Simulation summary

CH2OH adsorbed on Ru(0001) precovered with 1.3 dmbd per nm² (1.59 nm² cell, dmbd: 2,3-dimethylbutadiene) was studied in rev-vdW-DF2, where its q_Bader(ads) equals -0.28 e, its change in work function due to adsorption equals -0.13 eV and its largest harmonic frequency of the adsorbed species equals 3513 cm-1.
SiF3 adsorbate on the Si-terminated (011) surface of IrSi (axis setting b < a < c) precovered with 10.2 F atoms per nm² (surface cell area 1.57 nm²) was studied in rev-vdW-DF2 (remark: the surface itself rearranges; the layer rearranges into a lower form than its reference; an adsorbed state may be short-lived; the layer has a lower arrangement that the search missed; the search may have missed a lower arrangement of the layer; may include a further rebuilding of the surface), where its q_Bader(ads) equals 0.27 e, its change in work function due to adsorption equals 0.09 eV and its largest harmonic frequency of the adsorbed species equals 917 cm-1.
CH2 adsorbed on Mo(321) with a precoverage of 7.2 CH3 nm⁻² (surface cell area 1.11 nm²) was studied in rev-vdW-DF2 (remark: the search may have missed a lower arrangement of the layer), where its q_Bader(ads) equals -0.81 e, its change in work function due to adsorption equals -0.04 eV and its largest harmonic frequency of the adsorbed species equals 2979 cm-1.
W(NtBu)2(NMe2)2 adsorbed on Ge(100)-(2×1), with one OH and one H on each dimer, and every OH on the same side of the row (molecularly adsorbed at 0.39 per nm²) was studied in r²SCAN+rVV10, where its total Bader charge summed over the adsorbate atoms, net of nuclear charge equals 0.04 e and its VL shift upon adsorption equals -0.20 eV.